Simulation summary

At the r2SCAN+rVV10 level, perovskite SrTiO3 with 2 Sr replaced by Ba and 2 Ti by Zr in a supercell of 8 formula units (one SQS, stress-free, space group Cc) (remark: not checked against measurements) shows a proportion of the valence band edge derived from oxygen states of 0.98, a Ti weight at the conduction band minimum (CBM) of 0.88 and an O weight at the conduction band minimum (CBM) of 0.09.

At the r2SCAN+rVV10 level, phosphorus- and lithium-doped TiO2 anatase (3 P and 1 Li in place of titanium in 16 formula units) (minimum-energy configuration among those examined, symmetry P1, at zero applied stress) (remark: not checked against measurements) shows a proportion of the valence band edge derived from oxygen states of 0.96, a Ti weight at the conduction band minimum (CBM) of 0.95 and an O weight at the conduction band minimum (CBM) of 0.05.

According to r2SCAN+rVV10, perovskite BaZrO3 with 1 Zr replaced by Ta and 1 O by N in a supercell of 8 formula units (minimum-energy configuration among those examined, symmetry P4, at zero applied stress) (remark: not checked against measurements; its symmetry isn't settled) has a proportion of the valence band edge derived from oxygen states of 0.51, a proportion of the valence band edge derived from nitrogen states of 0.39, a proportion of the valence band edge derived from tantalum states of 0.06, a Zr weight at the conduction band minimum (CBM) of 0.59, a Ta weight at the conduction band minimum (CBM) of 0.31 and a Ba weight at the conduction band minimum (CBM) of 0.05.

At the r2SCAN+rVV10 level, a (101) superlattice of rutile TiO2 and ZrO2 (2 and 2 cation planes in turn, stress-free, space group P21/c) (remark: not checked against measurements) shows a proportion of the valence band edge derived from oxygen states of 0.99, a Ti weight at the conduction band minimum (CBM) of 0.92 and an O weight at the conduction band minimum (CBM) of 0.06.